{"formula": "YAl3N4", "sg": "Cm", "case": "Fe on Y's site, an ordered alloy", "xc": "DD-RSH-CAM", "remark": "this method missed its lab check on levels", "zero-phonon line for electron capture in charge state +1 [eV]": 3.47, "reorganisation energy λ for electron capture by a centre of charge +1 [eV]": 0.69, "average phonon energy for electron capture in charge state +1 [meV]": 71, "lower limit of the Huang-Rhys parameter for electron capture at q = +1": 9.6, "classical ΔEb for nonradiative electron capture at charge +1 [eV]": 2.82, "free-to-bound emission peak (radiative electron capture, initial q = +1) [eV]": 2.79}
{"formula": "loss of one H atom from adsorbed SiHI to the Cu(111) surface, leaving SiI* and H*", "xc": "optB88-vdW//rev-vdW-DF2", "remark": "not checked against measurements", "ΔE of reaction with adsorbates at infinite separation [eV]": 0.11}